hybrid DFT (HSE06) gives rutile magnesium fluoride (P4₂/mnm, no. 136) (+1% biaxial strain in the (110) plane) a calculated lowest direct bandgap of 9.343 eV. Experimentally, unstrained MgF2 (P42/mnm) has a band gap of 12.2 eV.
DFT (r2SCAN) predicts that lithium rhenium iodide (Li₂ReI₆) (P3̄1m, no. 162) (remark: not the ground state) has an orientationally averaged effective hole mass (harmonic average) of 1.201 m0 and a largest local magnetic moment (spin contribution) of 2.312 μ_B.
DFT (PBEsol) predicts that ScAuSn (Pnma) has a ΔH_f of -0.67 eV atom⁻¹.
DFT (r2SCAN) predicts that GaSiSbN₄ (R3, no. 146) has an orientationally averaged effective hole mass (harmonic average) of 1.500 m0.
SCAN predicts that titanium indium oxide (Ti₆In₂O) (Fm3̄m, no. 225) has a volume per atom of 15.9 A^3/atom.
MACE-MPA-0 (machine-learned potential) predicts that calcium copper oxide (CaCu₃O₄) (Cmmm, no. 65) has a volume per atom of 12.3 A^3/atom.
PET-OMat-S (machine-learned potential) predicts that AgYS2 (Amm2) has a lowest q = 0 optical phonon frequency ν_opt (minus sign if imaginary) of -32.48 cm⁻¹.
SCAN predicts that zirconium niobium fluoride (ZrNbF₆) (Fm3̄m, no. 225) (on the lattice of TiNbF6) (remark: doubtful: a missing or small moment may come from starting with too little spin, or none) has a calculated band-gap energy of 0.00 eV.